DFT results

Formula	Space group	Case	Method	Compression modulus [GPa]	measured
barium titanium niobium oxide (Ba2TiNbO6)	P4/mmm	-	PET-OMat-S (machine-learned potential)	162	-
ordered In0.5Ga0.5As	P3m1	-	LDA	64	-
B2NP	R3m	-	PET-MAD-S 1.6 (machine-learned potential)	226	-
vanadium niobium carbide (VNbC2)	P4/mmm	using the TaNbC2 cell parameters	PET-MAD-S 1.6 (machine-learned potential)	230	-
gamma-titanium aluminide	-	-	r²SCAN	122	TiAl (γ, P4/mmm): bulk modulus = 110 GPa (298 K)
L12 Fe3Pd	Pm-3m	-	EAM (force field)	141	-
Co-Ni-Fe compound CoNi2Fe	I-4m2	-	PET-OMat-S (machine-learned potential)	179	-
gallium aluminum tin oxide (Ga2Al2SnO8)	C2/m	-	SevenNet-0 (machine-learned potential)	145	-